Simulation summary

compound; case; functional; remark; Si 2p3/2 binding energy (referenced to the Fermi level, calibrated to one measured line) [eV]; Si 2p3/2 binding energy shift relative to the substrate peak [eV]
bare C54-TiSi2(001); "Si atom (bonded to N and 3 C; one of 2 alike) of intact adsorbed SiMe3(NHSiMe3), coverage 0.64 per nm²"; RPBE ΔSCF on r2SCAN+rVV10 geometries; "its lab check passed, but had no case like this; the thin slab distorts; the surface is metastable, as it has a lower form; a bond of the surface opens; the hole is probably overscreened in this small cell"; 101.65; 2.57